Calculated properties

compound; system; functional; remark; energy relative to the polar form [meV per 4-atom cell]
single GeS sheet adopting the SnS crystal structure; at +4% strain along the armchair axis with the other axis held, in a form that is relaxed from a start with the two planes slid opposite ways, and the metals close together between the chalcogens, on the polar form's lattice; DFT-LDA; not checked against measurements; 48.78